SrGeS2 [P4/mmm] / DFT-PBEsol / conduction-band effective mass 0.15 mₑ
monoclinic ZnMg4SeTe4 [No. 8] / DFT-r2SCAN / conduction-band effective mass 0.19 mₑ
cubic PbNiLuLi [No. 216], +0.5% biaxial strain in the (001) plane / DFT (LDA) (remark: doubtful: the gap is so narrow that the bands may be inverted) / conduction-band effective mass 0.64 mₑ
rhombohedral LaRbS2 [No. 166] / DFT (LDA) / conduction-band effective mass 0.67 mₑ
monoclinic C2N2O6S2 [No. 15], at 6 GPa / optB88-vdW / conduction-band effective mass 2.48 mₑ
triclinic C8H6N2O2Se4 [No. 2] / BEEF-vdW (remark: doubtful) / conduction-band effective mass 1.01 mₑ
monoclinic SnLi2GeS4 [No. 8], -1.5% biaxial strain in the (100) plane / SCAN+rVV10 (remark: doubtful) / conduction-band effective mass 0.49 mₑ
monoclinic C2H4N2Se2 [No. 14] / rVV10 / conduction-band effective mass 1.10 mₑ
ZnIn2SnO6 [R3] / TASK / conduction-band effective mass 0.24 mₑ
CsSbTe2 [R3m] / TASK / conduction-band effective mass 0.20 mₑ
ZnSiO3 [R32], -1.5% biaxial strain in the (0001) plane, other dimensions held / DFT-PBEsol / conduction-band effective mass 0.33 mₑ
monoclinic CdLiI3 [No. 12] / r2SCAN+D3(BJ) / conduction-band effective mass 0.37 mₑ